MgLaCu2 (space group R-3m) | DFT (r2SCAN) | phonon-limited basal-plane resistivity at 300 K 20.63 μΩ cm | phonon resistivity ρph parallel to c at T = 300 K 62.03 μΩ cm | electron-phonon coupling strength λ 0.528 | average distance an electron travels between collisions at 300 K 4.906 nm
YCo2B2 (space group I4/mmm) | DFT (PBEsol) | phonon-limited basal-plane resistivity at 300 K 14.35 μΩ cm | phonon resistivity ρph parallel to c at T = 300 K 8.142 μΩ cm | electron-phonon coupling strength λ 0.216 | average distance an electron travels between collisions at 300 K 12.66 nm
NbHfY2Si2 (space group #115), in the unit cell of Y2TaNbSi2 | DFT (r2SCAN) | phonon-limited basal-plane resistivity at 300 K 53.66 μΩ cm | phonon resistivity ρph parallel to c at T = 300 K 115.3 μΩ cm | electron-phonon coupling strength λ 0.374 | average distance an electron travels between collisions at 300 K 3.915 nm
CaPt3Ga4 (space group P4/mmm) | DFT (r2SCAN) | phonon-limited basal-plane resistivity at 300 K 15.80 μΩ cm | phonon resistivity ρph parallel to c at T = 300 K 22.93 μΩ cm | electron-phonon coupling strength λ 0.587 | average distance an electron travels between collisions at 300 K 6.764 nm
Ru5Pt (space group P-62m) | DFT (r2SCAN) | phonon-limited basal-plane resistivity at 300 K 24.06 μΩ cm | phonon resistivity ρph parallel to c at T = 300 K 10.83 μΩ cm | electron-phonon coupling strength λ 0.383 | average distance an electron travels between collisions at 300 K 6.469 nm
CuCo2Si2 (space group #127) | DFT (r2SCAN) | phonon-limited basal-plane resistivity at 300 K 12.81 μΩ cm | phonon resistivity ρph parallel to c at T = 300 K 14.51 μΩ cm | electron-phonon coupling strength λ 0.148 | average distance an electron travels between collisions at 300 K 14.72 nm
BaCu3 (space group R-3m) | DFT (r2SCAN) | phonon-limited basal-plane resistivity at 300 K 15.52 μΩ cm | phonon resistivity ρph parallel to c at T = 300 K 72.08 μΩ cm | electron-phonon coupling strength λ 0.299 | average distance an electron travels between collisions at 300 K 9.308 nm
InAg5Sr (space group #119) | DFT (r2SCAN) | phonon-limited basal-plane resistivity at 300 K 16.70 μΩ cm | phonon resistivity ρph parallel to c at T = 300 K 19.81 μΩ cm | electron-phonon coupling strength λ 0.344 | average distance an electron travels between collisions at 300 K 10.54 nm
CdNi2Ga (space group P4/mmm), on the lattice of MgNi2Ga | DFT (r2SCAN) | phonon-limited basal-plane resistivity at 300 K 7.915 μΩ cm | phonon resistivity ρph parallel to c at T = 300 K 10.42 μΩ cm | electron-phonon coupling strength λ 0.335 | average distance an electron travels between collisions at 300 K 11.41 nm
PdAg (space group #123), superlattice, 3/3 stacking | DFT (r2SCAN) | phonon-limited basal-plane resistivity at 300 K 8.508 μΩ cm | phonon resistivity ρph parallel to c at T = 300 K 10.36 μΩ cm | electron-phonon coupling strength λ 0.356 | average distance an electron travels between collisions at 300 K 16.75 nm
Al2Ir2La (space group #139), in the unit cell of LaIr2Ga2 | DFT (PBEsol) | phonon-limited basal-plane resistivity at 300 K 26.61 μΩ cm | phonon resistivity ρph parallel to c at T = 300 K 11.06 μΩ cm | electron-phonon coupling strength λ 0.308 | average distance an electron travels between collisions at 300 K 8.268 nm
ZnCuNiLa (space group #160), in the unit cell of YNiCuZn | DFT (r2SCAN) | phonon-limited basal-plane resistivity at 300 K 21.33 μΩ cm | phonon resistivity ρph parallel to c at T = 300 K 55.81 μΩ cm | electron-phonon coupling strength λ 0.569 | average distance an electron travels between collisions at 300 K 4.969 nm
Cu2SrSiAs (space group #107), in the unit cell of SrPd2SiAs | DFT (r2SCAN) | phonon-limited basal-plane resistivity at 300 K 27.94 μΩ cm | phonon resistivity ρph parallel to c at T = 300 K 26.77 μΩ cm | electron-phonon coupling strength λ 0.426 | average distance an electron travels between collisions at 300 K 7.721 nm
HfZrMoAu (space group P4mm) | DFT (r2SCAN) | phonon-limited basal-plane resistivity at 300 K 27.56 μΩ cm | phonon resistivity ρph parallel to c at T = 300 K 22.77 μΩ cm | electron-phonon coupling strength λ 0.546 | average distance an electron travels between collisions at 300 K 4.885 nm
PtIrMg4Si2 (space group #187), in the unit cell of Mg4IrPtAl2 | DFT (PBEsol) | phonon-limited basal-plane resistivity at 300 K 7.091 μΩ cm | electron-phonon coupling strength λ 0.184 | average distance an electron travels between collisions at 300 K 21.37 nm
Nb3B2 (space group #127) | DFT (PBEsol) | phonon-limited basal-plane resistivity at 300 K 10.46 μΩ cm | phonon resistivity ρph parallel to c at T = 300 K 6.296 μΩ cm | electron-phonon coupling strength λ 0.204 | average distance an electron travels between collisions at 300 K 17.56 nm; vs measured: resistivity 45 μΩ cm (300 K)
Au5Rb (space group #191) | DFT (PBEsol) | phonon-limited basal-plane resistivity at 300 K 14.71 μΩ cm | phonon resistivity ρph parallel to c at T = 300 K 7.983 μΩ cm | electron-phonon coupling strength λ 0.266 | average distance an electron travels between collisions at 300 K 17.48 nm
Au2LaSi2 (space group #139) | DFT (PBEsol) | phonon-limited basal-plane resistivity at 300 K 19.11 μΩ cm | phonon resistivity ρph parallel to c at T = 300 K 31.05 μΩ cm | electron-phonon coupling strength λ 0.508 | average distance an electron travels between collisions at 300 K 7.335 nm
Si2CGe (space group #186), under biaxial strain of -2.25% in the (0001) plane | DFT (r2SCAN) | phonon-limited basal-plane resistivity at 300 K 32.04 μΩ cm | phonon resistivity ρph parallel to c at T = 300 K 55.45 μΩ cm | electron-phonon coupling strength λ 0.422 | average distance an electron travels between collisions at 300 K 6.934 nm
ordered Zr0.25Ti0.75Au (space group #99) | DFT (r2SCAN) | phonon-limited basal-plane resistivity at 300 K 17.17 μΩ cm | phonon resistivity ρph parallel to c at T = 300 K 35.46 μΩ cm | average distance an electron travels between collisions at 300 K 8.107 nm
TiZrGe (space group #189) | DFT (r2SCAN) | phonon-limited basal-plane resistivity at 300 K 85.12 μΩ cm | phonon resistivity ρph parallel to c at T = 300 K 18.85 μΩ cm | electron-phonon coupling strength λ 0.204 | average distance an electron travels between collisions at 300 K 6.576 nm
Mg2Ge (space group P-62m) | DFT (r2SCAN) | phonon-limited basal-plane resistivity at 300 K 78.28 μΩ cm | phonon resistivity ρph parallel to c at T = 300 K 26.26 μΩ cm | electron-phonon coupling strength λ 0.418 | average distance an electron travels between collisions at 300 K 7.940 nm
Si4C3Ge (space group #215), under biaxial strain of +1.5% in the (001) plane | DFT (r2SCAN) (remark: doubtful) | phonon-limited basal-plane resistivity at 300 K 47.13 μΩ cm | phonon resistivity ρph parallel to c at T = 300 K 53.63 μΩ cm | electron-phonon coupling strength λ 0.149 | average distance an electron travels between collisions at 300 K 21.53 nm
AlZn3 (space group #166) | DFT (r2SCAN) | phonon-limited basal-plane resistivity at 300 K 5.223 μΩ cm | phonon resistivity ρph parallel to c at T = 300 K 6.156 μΩ cm | electron-phonon coupling strength λ 0.471 | average distance an electron travels between collisions at 300 K 13.83 nm